Al3Ga4SbAs6 (space group R3m); HSE06; volume per atom 23.8 A^3/atom